Simulation summary

Q: What does BEEF-vdW give for rhombohedral AuCoIr₂La₆ (R3)?
A: The density of states within about 0.4 eV of the Fermi level is 0.839 states/eV per atom.

Task: estimate the r2SCAN result for a Mn atom occupying a Sc lattice site (MnSc) in trigonal Al₂ScSi₂ (P3̄m1) (11.1% Mn).
Answer: density of states within about 0.4 eV of the Fermi level 0.292 states/eV per atom, spin polarisation near the Fermi level -2.95 %, net spin moment of the cell 4.555 μB and largest spin moment on one atom 4.051 μB

Task: estimate the HISS result for a neutral Ge vacancy (VGe) in trigonal Pd₆Ge₂S (P31m) (27-atom cell).
Answer: density of states within about 0.4 eV of the Fermi level 0.244 states/eV per atom

Q: What does r2SCAN give for a Mn atom occupying a Co lattice site (MnCo) (next to 4 Co and 8 Pt) in tetragonal Pt₄Co₃Fe (I4/mmm) (1 in 12)?
A: The density of states within about 0.4 eV of the Fermi level is 0.600 states/eV per atom, the spin polarisation near the Fermi level is -48.77 %, the net spin moment of the cell is 44.68 μB and the largest spin moment on one atom is 3.825 μB.

Task: estimate the PBEsol result for In substituting for Zn (12-fold site) in AgCu4Zn8 (C2/m) (1 in 16).
Answer: density of states within about 0.4 eV of the Fermi level 0.180 states/eV per atom

Q: What does rVV10+SOC give for Au6Ag2Zn3 (C2/m)?
A: The density of states within about 0.4 eV of the Fermi level is 0.277 states/eV per atom.

Q: What does PBEsol give for neutral antisite Zn on the Mg sublattice (ZnMg) in cubic ZnCuHfMg (F4̄3m) (32-atom cell)?
A: The density of states within about 0.4 eV of the Fermi level is 0.353 states/eV per atom.

Q: What does r2SCAN give for an In atom occupying a Pd lattice site (InPd) in L12 Cu₃Pd (1 in 8) (remark: doubtful)?
A: The density of states within about 0.4 eV of the Fermi level is 0.270 states/eV per atom.

Q: What does r²SCAN+SOC give for an Ag atom occupying an In lattice site (AgIn) in trigonal AlInLa (P31m) (1 in 9)?
A: The density of states within about 0.4 eV of the Fermi level is 0.559 states/eV per atom.

Task: estimate the vdW-DF2 result for neutral antisite In on the Sc sublattice (InSc) in trigonal In₃FeSc₃Ge₂ (P31m) (27-atom cell).
Answer: density of states within about 0.4 eV of the Fermi level 0.491 states/eV per atom

Task: estimate the WC result for a neutral Si vacancy (VSi) in orthorhombic Ta₂SiGe (Pmm2) (32-atom cell).
Answer: density of states within about 0.4 eV of the Fermi level 0.501 states/eV per atom

Task: estimate the HSE06 result for triclinic Pd₈CdTe₆ (P1) (far pair).
Answer: density of states within about 0.4 eV of the Fermi level 0.369 states/eV per atom

Q: What does PBEsol give for neutral antisite Ti on the Hf sublattice (TiHf) in monoclinic Mo₂TiHfN₂ (Pm) (24-atom cell)?
A: The density of states within about 0.4 eV of the Fermi level is 0.477 states/eV per atom.

Q: What does r2SCAN give for orthorhombic AlNiSc₂ (Pmm2)?
A: The density of states within about 0.4 eV of the Fermi level is 0.561 states/eV per atom.

Task: estimate the HSE06 result for P substituting for Ge (site 2 of 5) in Ge7C (Pmm2) (3.57% P).
Answer: density of states within about 0.4 eV of the Fermi level 0.084 states/eV per atom

Task: estimate the PBEsol result for a neutral Ru vacancy (VRu) in orthorhombic RuMgAs (Pnma) (24-atom cell).
Answer: density of states within about 0.4 eV of the Fermi level 0.442 states/eV per atom

Task: estimate the HSE06 result for a neutral Zr vacancy (VZr) (15-fold site) in monoclinic MnZr₁₀Sb₅ (C2) (32-atom cell).
Answer: density of states within about 0.4 eV of the Fermi level 0.592 states/eV per atom, spin polarisation near the Fermi level -0.70 %, net spin moment of the cell 7.212 μB and largest spin moment on one atom 4.224 μB

Task: estimate the PBEsol result for a neutral C vacancy (VC) (next to 3 Sc and 3 Y) in trigonal Sc₃YC₂S₂ (P3m1) (32-atom cell).
Answer: density of states within about 0.4 eV of the Fermi level 0.231 states/eV per atom

Q: What does r²SCAN+SOC give for Zr3O (P6322)?
A: The density of states within about 0.4 eV of the Fermi level is 0.631 states/eV per atom.

Task: estimate the rVV10 result for monoclinic Sn₂TaHf₂Se₁₀ (C2/m).
Answer: density of states within about 0.4 eV of the Fermi level 0.285 states/eV per atom, shear modulus (Hill average) 19.34 GPa, Young's modulus (Hill average) 48.86 GPa and Poisson's ratio (Hill average) 0.263

Q: What does LDA give for a neutral Ge vacancy (VGe) (4-fold site) in orthorhombic GeS (Amm2) (24-atom cell)?
A: The density of states within about 0.4 eV of the Fermi level is 0.297 states/eV per atom.

Q: What does SCAN give for MnPdP (P31m)?
A: The density of states within about 0.4 eV of the Fermi level is 0.587 states/eV per atom, the spin polarisation near the Fermi level is -14.30 % and the largest spin moment on one atom is 3.044 μB.

Q: What does TM give for tetragonal Pd₄RuFe₃Sc₈ (I4/mmm) (remark: doubtful)?
A: The density of states within about 0.4 eV of the Fermi level is 0.407 states/eV per atom.

Q: What does r2SCAN give for filled skutterudite Fe₄CaSb₁₂?
A: The density of states within about 0.4 eV of the Fermi level is 0.392 states/eV per atom, the spin polarisation near the Fermi level is -80.80 % and the largest spin moment on one atom is 0.878 μB.

Task: estimate the GFN1-xTB (tight binding) result for an O atom occupying a S lattice site (OS) in tetragonal CuZr₄Se₄S₄ (I4̄m2) (1 in 8).
Answer: density of states within about 0.4 eV of the Fermi level 1.631 states/eV per atom

Q: What does r²SCAN-L give for neutral antisite Hf on the Ir sublattice (HfIr) in tetragonal Al₅IrHf (P4/mmm) (56-atom cell)?
A: The density of states within about 0.4 eV of the Fermi level is 0.368 states/eV per atom.

Task: estimate the MS2 result for a Sb atom occupying a Si lattice site (SbSi) (site 2 of 2) in tetragonal Mg₂SrBaSi₂ (P4mm) (1 in 16) (remark: doubtful).
Answer: density of states within about 0.4 eV of the Fermi level 0.225 states/eV per atom

Task: estimate the r2SCAN result for CrPt2Ni (P4/mmm).
Answer: density of states within about 0.4 eV of the Fermi level 0.939 states/eV per atom, spin polarisation near the Fermi level 23.59 % and largest spin moment on one atom 3.067 μB

Task: estimate the vdW-DF2 result for Pd3AuTe8 (C2/m).
Answer: density of states within about 0.4 eV of the Fermi level 0.520 states/eV per atom

Q: What does mTASK give for tetragonal Ir₂TiScLa (I4̄m2)?
A: The density of states within about 0.4 eV of the Fermi level is 0.794 states/eV per atom.

Task: estimate the vdW-DF3-opt2 result for the neutral O interstitial (Oᵢ) in monoclinic La₄SbP₂Se (P2/m) (32-atom cell).
Answer: density of states within about 0.4 eV of the Fermi level 0.220 states/eV per atom

Task: estimate the BEEF-vdW result for a Pb atom occupying an Al lattice site (PbAl) in tetragonal Al₂La₃O₇ (I4/mmm) (1 in 8).
Answer: density of states within about 0.4 eV of the Fermi level 0.153 states/eV per atom